Task: estimate the BEEF-vdW result for bismuth on the antimony site (Bi_{Sb}) in FeZr5Sb3 (space group P63/mcm) (1 of 12 replaced) (remark: doubtful: it includes the strain energy of another functional's geometry).
Answer: ΔE_sub 1.00 eV

Q: What does PBEsol give for the (11-20) face of CrMgF6 (space group P312) (9.6 Å slab)?
A: The magnetization M is 0.25 μB/atom.

Task: estimate the LDA result for the (100) face of Co4ScSb2 (space group P42/mnm) (3.6 Å slab).
Answer: D(E) averaged from about 0.2 eV below to about 0.2 eV above E_F 1.885 states/eV per atom, spin polarization around the Fermi energy -68.81 % and largest on-site spin moment 1.792 μ_B

Task: estimate the PBEsol result for the (100) face of AgNa2Cl3 (space group I4/mmm) (7.8 Å slab).
Answer: electron affinity 2.76 eV